Computed values

- α-quartz SiO2 (space group P3221), Se on O's site, net spin 2 μB at charge +2 and 1 μB at charge +1, in a metastable form at charge +2: HSE (remark: the carrier changes its orbital on the way; one vibration describes it poorly; from an extrapolated curve; such barriers missed their lab check, and real ones can be far lower) ΔE_b for h⁺ capture (Marcus), initial charge state +1 0.12 eV
- AlN, Al monovacancy (VAl), spin magnetic moments of 2 and 1 μB in charge states -1 and -2, respectively: HSE (remark: the carrier changes its orbital on the way; such barriers missed their lab check, and real ones can be far lower) Marcus activation energy for electron capture by the defect in charge state -1 2.35 eV, ΔE_b for h⁺ capture (Marcus), initial charge state -2 1.09 eV
- Si, Os at an interstitial site (Os_i), spin magnetic moments of 1 and 2 μB in charge states +1 and 0, respectively: HISS (remark: such barriers missed their lab check, and real ones can be far lower) ΔE_b for h⁺ capture (Marcus), initial charge state 0 2.04 eV
- monoclinic HfO2 (space group P21/c), Si on Hf's site, net spin 0 μB at charge 0 and 1 μB at charge -1, in a metastable form at charge 0: DD-r2SCAN (remark: other motions may carry the capture; one vibration describes it poorly; the carrier changes its orbital on the way; the host also self-traps holes; from an extrapolated curve; such barriers missed their lab check, and real ones can be far lower) ΔE_b for h⁺ capture (Marcus), initial charge state -1 0.61 eV
- 4H-CSi, Ir at an interstitial site (Ir_i), spin magnetic moments of 0 and 1 μB in charge states +3 and +2, respectively: r²SCAN (remark: one charge is never the lowest (negative U); the carrier changes its orbital on the way; such barriers missed their lab check, and real ones can be far lower) Marcus activation energy for electron capture by the defect in charge state +3 1.06 eV, classical barrier for hole capture at charge state +2 (configuration-coordinate diagram) 0.07 eV, ΔE_b for h⁺ capture (Marcus), initial charge state +2 0.16 eV
- beta-N4Si3 (space group P63/m), Si-site B adjacent to H at an interstitial site (B_Si–H_i), total spin moment of 0 μB in the 0 charge state and 1 μB in the -1 charge state, with a metastable structure in the 0 charge state: DD-r2SCAN (remark: a lower electronic state was found; one charge is never the lowest (negative U); the carrier changes its orbital on the way; one vibration describes it poorly; from an extrapolated curve; such barriers missed their lab check, and real ones can be far lower) Marcus activation energy for electron capture by the defect in charge state 0 0.28 eV, ΔE_b for h⁺ capture (Marcus), initial charge state -1 0.15 eV
- wurtzite GaN (space group P63mc), K on Ga's site, net spin 1 μB at charge +1 and 2 μB at charge 0: HSE (remark: the spin is unsure; may be a broken-symmetry spin state; other motions may carry the capture; the carrier changes its orbital on the way; such barriers missed their lab check, and real ones can be far lower) Marcus activation energy for electron capture by the defect in charge state +1 1.53 eV
- monoclinic ZrO2 (space group P21/c), W on Zr's site, net spin 1 μB at charge +1 and 2 μB at charge 0: r²SCAN (remark: such barriers missed their lab check, and real ones can be far lower) Marcus activation energy for electron capture by the defect in charge state +1 0.05 eV
- β-Ga2O3, O-site N (NO), 3-fold Ga-coordinated O site, mean distance 1.91 Å, total magnetic moment 1 μB for q = +2 and 0 μB for q = +1, metastable configuration for q = +1: HSE (remark: the host also self-traps holes; such barriers missed their lab check, and real ones can be far lower) ΔE_b for h⁺ capture (Marcus), initial charge state +1 0.02 eV
- alpha-Al2O3, O-site P (PO), spin magnetic moments of 0 and 1 μB in charge states +7 and +6, respectively: HSE (remark: it has rearranged away from the named sites; one charge is never the lowest (negative U); the same atoms are lower as another defect; an unsure charge correction; such barriers missed their lab check, and real ones can be far lower) Marcus activation energy for electron capture by the defect in charge state +7 1.26 eV, classical barrier for hole capture at charge state +6 (configuration-coordinate diagram) 0.32 eV, ΔE_b for h⁺ capture (Marcus), initial charge state +6 0.38 eV
- ZnGaInO4 (space group #10), Tc substituting for Ga, cation-ordered structure, total magnetic moment 2 μB for q = +2 and 3 μB for q = +1: DD-r2SCAN (remark: such barriers missed their lab check, and real ones can be far lower) Marcus activation energy for electron capture by the defect in charge state +2 0.01 eV, classical barrier for hole capture at charge state +1 (configuration-coordinate diagram) 0.22 eV, ΔE_b for h⁺ capture (Marcus), initial charge state +1 0.17 eV
- Ge, substitutional Ag (AgGe), spin magnetic moments of 2 and 1 μB in charge states -1 and -2, respectively: HSE (remark: the spin is unsure; such barriers missed their lab check, and real ones can be far lower) Marcus activation energy for electron capture by the defect in charge state -1 0.11 eV